Crystal; System; Method; Remark; Stable charge across the gap of GaN [e]
H-decorated N dangling bond with two Si neighbours near the interface of Si₃N₄ on the polar surfaces of GaN; Si₃N₄/GaN interface #2 (N-polar, (0001̄)), 2.5 Å on the amorphous Si₃N₄ side; HISS; "one site in one model; shallow levels aren't counted; a lower structure may be missing; a form with H as a separate proton is probably lower"; 0.00